{"compound": "the second intermediate in the aqueous cleavage of the Ge-H bond of GeH(GeH3)(OH)-H (a cluster model of germanium) by OH⁻", "system": "3 further explicit waters, etchant at 1 mol/L, associative path; at this point: with the bond broken and a new group on the center", "method": "B3LYP-D4/C-PCM", "Ge-H bond distance (bond to the leaving group) [Å]": 3.526}
{"compound": "gaseous GeH2", "system": "name: germylene", "method": "ωB97X-D3(BJ)", "centre-to-ligand Ge–H distance [Å]": 1.587, "θ(H–Ge–H) [degrees]": 92}
{"compound": "the second transition state in the aqueous cleavage of the Ge-H bond of Ge(OH)3-H by OH⁻", "system": "3 further explicit waters, etchant at 1 mol/L, associative path; at this point: Ge-H breaks", "method": "B3LYP-D4/C-PCM", "Ge-H bond distance (bond to the leaving group) [Å]": 2.644, "imaginary frequency magnitude [cm^-1]": 288}
{"compound": "GeH(SiH₃)F-H in water", "system": "bond at the dash intact, prior to any attack", "method": "B3LYP-D4/C-PCM", "Ge-H bond distance (bond to the leaving group) [Å]": 1.538}